DFT results

r2SCAN ΔSCF predicts that Bi on Ge's site next to C on Ge's site in diamond-cubic Ge (Fd-3m) (at the measured lattice, charge -1, atom: Bi with 3 Ge at 2.71 to 2.73 Å and 1 C at 2.72 Å, part of the defect) (remark: such values missed their lab check, which had only other elements; one k-point can split like atoms by about 0.3 eV; the frozen core may make Bi's shifts too large) has a Bi 4f binding energy minus that of bismuth substituting for germanium in charge state +1 of -1.03 eV, a Bi 4f BE shift due to initial-state effects, relative to the Bi-on-Ge defect at q = +1 of -0.94 eV and a Bi 4f XPS shift due to final-state effects (referenced to bismuth substituting for germanium in the +1 charge state) of -0.09 eV.